Computed values

Q: What does PBEsol on r2SCAN+rVV10 geometries give for a free-standing (-111) film of 5 cation layers cut from monoclinic (P21/c) HfO2 (with 1 H2O taken up on each face per 44 Å² cell) (remark: not checked against measurements; sensitive to the arrangement of H)?
A: The vacuum-level difference ΔE_vac between the two sides (absolute value) is 0.00 eV.

Q: What does LDA on r2SCAN+rVV10 geometries give for a free-standing (011) film of 8 cation layers cut from monoclinic (P21/c) ZrO2 (with 1 H2O taken up on each face per 38 Å² cell) (remark: not checked against measurements; sensitive to the arrangement of H)?
A: The vacuum-level difference ΔE_vac between the two sides (absolute value) is 0.00 eV.